## rhombohedral As2Se3 [R-3m, rhombohedral]
r²SCAN+rVV10 results
electric field gradient Vzz at As: 0.23 ×10²¹ V/m²
EFG asymmetry parameter η at the As site: 0.00
abs(CQ) for As: 1.75 MHz
highest zero-field quadrupole resonance frequency of the As nuclei: 0.876 MHz

## monoclinic Ba3Rh2In4 [C2/m, monoclinic]
DFT-r2SCAN results
electric field gradient Vzz at Rh: 5.63 ×10²¹ V/m²
EFG asymmetry parameter η at the Rh site: 0.60

## Sc4AgGa3 [P4/mmm]
DFT-r2SCAN results
electric field gradient Vzz at Sc: 0.29 ×10²¹ V/m²
EFG asymmetry parameter η at the Sc site: 0.50
abs(CQ) for Sc: 1.54 MHz
highest zero-field quadrupole resonance frequency of the Sc nuclei: 0.322 MHz
electric field gradient Vzz at Ag: 0.06 ×10²¹ V/m²
EFG asymmetry parameter η at the Ag site: 0.00

## hexagonal TiCuSn [P6_3mc, hexagonal]
DFT-r2SCAN results
electric field gradient Vzz at Ti: -5.38 ×10²¹ V/m²
EFG asymmetry parameter η at the Ti site: 0.04
abs(CQ) for Ti: 32.2 MHz
highest zero-field quadrupole resonance frequency of the Ti nuclei: 6.89 MHz
electric field gradient Vzz at Cu: -0.38 ×10²¹ V/m²
EFG asymmetry parameter η at the Cu site: 0.19